Calculated properties

crystal & symmetry & system & functional & remark & result \\
\hline
Co28Al & I-43m & (110) surface & RPBE & - & RPBE ΔE$_{ads}$(*H) -0.38 eV; RPBE ΔE$_{ads}$(*Cl) -1.38 eV; hydrogen adsorption energy minus chlorine adsorption energy calculated with the RPBE functional 1.00 eV \\
MnCr2O4 & Fd-3m & (100) surface & RPBE & - & RPBE ΔE$_{ads}$(*H) 0.42 eV \\
SrRu$_{2}$Si$_{2}$(001) surface & #139 & slab: large & RPBE & - & RPBE ΔE$_{ads}$(*H) -0.39 eV; E$_{ads}$ of CH$_{3}$ (RPBE) 0.31 eV; E$_{ads}$(H) − E$_{ads}$(CH$_{3}$) (RPBE) -0.70 eV \\
NiIrAs$_{2}$Se$_{2}$(001) surface & #4 & slab: large & RPBE & - & RPBE ΔE$_{ads}$(*H) -0.15 eV; RPBE ΔE$_{ads}$(*S) 0.27 eV; hydrogen adsorption energy minus sulfur adsorption energy calculated with the RPBE functional -0.43 eV \\
Cu24AsSe6S5 & P1 & (001) surface, slab: large & RPBE & relaxed again to a c axis 10% longer than its try's & RPBE ΔE$_{ads}$(*H) 0.52 eV; E$_{ads}$ of CO (RPBE) -0.48 eV; E$_{ads}$(H) − E$_{ads}$(CO) (RPBE) 1.00 eV \\
ordered RhCd$_{0.125}$Zn$_{0.875}$Sb(101) surface & #71 & - & RPBE & - & RPBE ΔE$_{ads}$(*H) -0.15 eV \\
Ir$_{4}$Ge$_{5}$(112) surface & #116 & - & RPBE & - & RPBE ΔE$_{ads}$(*H) -0.41 eV; E$_{ads}$ of OH (RPBE) -0.10 eV; E$_{ads}$(H) − E$_{ads}$(OH) (RPBE) -0.31 eV \\
Co$_{5}$Ni$_{2}$(112) surface & #12 & - & RPBE & - & RPBE ΔE$_{ads}$(*H) -0.39 eV \\
LiRh$_{4}$In$_{5}$(100) surface & #12 & - & RPBE & - & RPBE ΔE$_{ads}$(*H) -0.43 eV \\
RhIrP(111) surface & #216 & - & RPBE & - & RPBE ΔE$_{ads}$(*H) -0.13 eV; RPBE ΔE$_{ads}$(*S) -0.85 eV; hydrogen adsorption energy minus sulfur adsorption energy calculated with the RPBE functional 0.72 eV \\
Co2CuTe & P4mm & (001) surface & RPBE & - & RPBE ΔE$_{ads}$(*H) 0.01 eV; E$_{ads}$ of CO (RPBE) 0.00 eV; E$_{ads}$(H) − E$_{ads}$(CO) (RPBE) 0.01 eV \\
Ni$_{7}$Zn$_{3}$(151) surface & #65 & slab: large & RPBE & - & RPBE ΔE$_{ads}$(*H) -0.57 eV; RPBE ΔE$_{ads}$(*Cl) -1.09 eV; hydrogen adsorption energy minus chlorine adsorption energy calculated with the RPBE functional 0.52 eV \\
Cu4Te3S & I-42m & (100) surface, slab: large & RPBE & relaxed again to a volume 8% larger than its try's & RPBE ΔE$_{ads}$(*H) -0.12 eV; E$_{ads}$ of OOH (RPBE) 4.14 eV; E$_{ads}$(H) − E$_{ads}$(OOH) (RPBE) -4.26 eV \\
Pt6Ga5Sn & P-62m & (11-20) surface, slab: large & RPBE & - & RPBE ΔE$_{ads}$(*H) -0.02 eV \\
Co$_{2}$AlB$_{2}$(010) surface & #65 & - & RPBE & - & RPBE ΔE$_{ads}$(*H) -0.13 eV; RPBE ΔE$_{ads}$(*N) -0.62 eV; hydrogen adsorption energy minus nitrogen adsorption energy calculated with the RPBE functional 0.49 eV \\
ScNiPt6 & Fm-3m & (111) surface & RPBE & - & RPBE ΔE$_{ads}$(*H) -0.45 eV; E$_{ads}$ of OH (RPBE) -0.53 eV; E$_{ads}$(H) − E$_{ads}$(OH) (RPBE) 0.08 eV \\
ZrGa2Al & P-3m1 & (0001) surface, slab: large & RPBE & - & RPBE ΔE$_{ads}$(*H) 0.30 eV; E$_{ads}$ of CO (RPBE) -0.99 eV; E$_{ads}$(H) − E$_{ads}$(CO) (RPBE) 1.29 eV \\
Ni12In6TaTe12 & P21/m & (010) surface & RPBE & relaxed again to a volume 8% larger than its try's & RPBE ΔE$_{ads}$(*H) -0.65 eV \\
Ti3GeN2 & P63/mmc & (10-10) surface, slab: large & RPBE & - & RPBE ΔE$_{ads}$(*H) 0.12 eV \\
ThCoGe2 & Cmcm & (061) surface & RPBE & - & RPBE ΔE$_{ads}$(*H) -0.08 eV \\
Hf$_{3}$TaC$_{4}$(100) surface & #221 & slab: large & RPBE & - & RPBE ΔE$_{ads}$(*H) -0.12 eV \\
cation-ordered orthorhombic ZnTiN$_{2}$ & - & - & RPBE & - & RPBE ΔE$_{ads}$(*H) -0.80 eV \\
palladseite (Pd$_{17}$Se$_{15}$) & - & (100) surface plane, slab: large & RPBE & - & RPBE ΔE$_{ads}$(*H) 0.08 eV; E$_{ads}$ of CO (RPBE) -1.07 eV; E$_{ads}$(H) − E$_{ads}$(CO) (RPBE) 1.16 eV \\
Mn$_{4}$Ir$_{7}$Ge$_{6}$(211) surface & #229 & slab: large & RPBE & - & RPBE ΔE$_{ads}$(*H) -0.57 eV \\
Zr5Pd5Cu2Au8 & P2/c & (010) surface & RPBE & - & RPBE ΔE$_{ads}$(*H) -0.19 eV \\
TiRu$_{4}$Si$_{5}$(001) surface & #123 & slab: large & RPBE & - & RPBE ΔE$_{ads}$(*H) -0.37 eV; E$_{ads}$ of CO (RPBE) -1.00 eV; E$_{ads}$(H) − E$_{ads}$(CO) (RPBE) 0.63 eV \\
NiIr$_{2}$Sn$_{6}$ & #71 & slab: large & RPBE & - & RPBE ΔE$_{ads}$(*H) -0.10 eV; RPBE ΔE$_{ads}$(*O) 1.07 eV; hydrogen adsorption energy minus oxygen adsorption energy calculated with the RPBE functional -1.17 eV \\
L12 HfPt3 & Pm-3m & (111) surface, slab: large & RPBE & - & RPBE ΔE$_{ads}$(*H) -0.49 eV; E$_{ads}$ of CO (RPBE) -1.37 eV; E$_{ads}$(H) − E$_{ads}$(CO) (RPBE) 0.87 eV \\
Ni$_{2}$Pt$_{9}$CuZn$_{3}$Al(101) surface & #123 & - & RPBE & - & RPBE ΔE$_{ads}$(*H) -0.54 eV; E$_{ads}$ of OH (RPBE) -0.02 eV; E$_{ads}$(H) − E$_{ads}$(OH) (RPBE) -0.52 eV \\
Mo$_{12}$C(001) surface & #129 & slab: large & RPBE & - & RPBE ΔE$_{ads}$(*H) -0.19 eV; E$_{ads}$ of CO (RPBE) -1.09 eV; E$_{ads}$(H) − E$_{ads}$(CO) (RPBE) 0.90 eV \\
TiNi$_{5}$Pb$_{2}$(001) surface & #139 & - & RPBE & - & RPBE ΔE$_{ads}$(*H) -0.27 eV \\
TiW$_{2}$Au(110) surface & #129 & slab: large & RPBE & - & RPBE ΔE$_{ads}$(*H) -0.81 eV \\